Computed values

DFT (r2SCAN) predicts that the Y-Pd-Sn compound YPd2Sn2 [#129] has a mean Bader basin volume (Y) of 17.7 Å³, a mean Bader basin volume (Pd) of 22.6 Å³ and a mean Bader basin volume (Sn) of 22.4 Å³. DFT (r2SCAN) predicts that CsNa4Cu3F12 (cesium sodium copper fluoride) [#204] has a mean Bader basin volume (Cs) of 29.7 Å³, a mean Bader basin volume (Na) of 7.9 Å³, a mean Bader basin volume (Cu) of 10.8 Å³ and a mean Bader basin volume (F) of 14.8 Å³. DFT (r2SCAN) predicts that Rb3AsF7 [#127] has a mean Bader basin volume (Rb) of 25.8 Å³, a mean Bader basin volume (As) of 7.7 Å³ and a mean Bader basin volume (F) of 15.9 Å³. DFT (r2SCAN) predicts that Ag3TiS4 (silver titanium sulfide) [#121] has a mean Bader basin volume (Ag) of 21.4 Å³, a mean Bader basin volume (Ti) of 10.5 Å³ and a mean Bader basin volume (S) of 26.8 Å³.